Computed values

1. Bi2Pd4Sr, film, in (001) orientation,, ~11 Å thick, indexed on the ordered crystal's axes, outermost Bi replaced by Sb: LDA work function 4.00 eV
2. Ag2CaBaAs2 (space group #164): vdW-DF2 energy of formation -0.80 eV/atom